Simulation summary

At the PBEsol on r2SCAN+rVV10 geometries level, a slab model of the tetragonal Hf0.5Zr0.5O2 (101) surface (P42/nmc, free-standing, 6 cation layers) (indexed on a 3.6 × 3.6 × 5.2 Å cell, Hf and Zr in alternate planes, bare, doped with 1 La for Hf and 1 F for O per 45 Å² cell, dopants in the middle layers) (remark: not checked against measurements; the doped film is only metastable) shows a solution energy (taking up hexagonal La2O3 and HF and giving off monoclinic HfO2 and H2O) of -0.807 eV per La and a magnitude of the change on doping in the vacuum-level step of 0.18 eV.

According to r2SCAN on r2SCAN+rVV10 geometries, a free-standing (001) film of 6 cation layers cut from antipolar orthorhombic (Pbca) ZrO2 (indexed on a 10.1 × 5.3 × 5.1 Å cell, bare, doped with 2 La for Zr and 1 O vacancy per 53 Å² cell, dopants in the outermost cation layer) (remark: not checked against measurements) has a solution energy (taking up hexagonal La2O3 and giving off monoclinic ZrO2) of -0.811 eV per La and a change on doping in the vacuum-level step (face near the dopants minus far face) of -1.25 eV.

According to LDA on r2SCAN+rVV10 geometries, an M-phase (P21/c) HfO2 (111) film with 6 layers of metal ions and vacuum on both sides (2 Hf of the second cation layer replaced by La, with 1 O vacancy, per 49 Å² cell, no adsorbates) (remark: not checked against measurements) has a solution energy (taking up hexagonal La2O3 and giving off monoclinic HfO2) of 0.139 eV per La and a change on doping in the vacuum-level step (face near the dopants minus far face) of -0.80 eV.